Calculated properties

formula; space group; theory; result
chalcopyrite BeSiN2; I-42d; r²SCAN; "lowest ω_opt(Γ) (< 0 if imaginary) 456.9 cm-1; mean electronic dielectric constant ε∞ 4.287; long-wavelength index of refraction (isotropic average) 2.071; ne − no 0.009"
Ca2 Cl1 P1; R-3m; PET-OMAD-S (machine-learned potential); "C44 19.28 GPa; VRH Poisson's ratio 0.246; polycrystalline longitudinal elastic wave velocity vl 5.205 km s⁻¹; shear sound speed (polycrystalline) 3.020 km s⁻¹; ΘD (elastic) 343.5 K"
Be1 Se4 Zn3; Pm; r2SCAN0; calculated smallest direct gap 3.950 eV
Al2 C4 Ti3 W3; P3m1; HSE; calculated band gap 0.00 eV